We ran r2SCAN on the (11-1) surface plane of monoclinic barium neodymium ruthenium oxide (Ba2NdRuO6) (C2/m) and found that its surface energy per unit area is 1.01 J m⁻².
We ran r2SCAN on the (114) surface plane of tetragonal copper mercury telluride (CuHgTe2) (I-42d) and found that its surface energy per unit area is 0.29 J m⁻².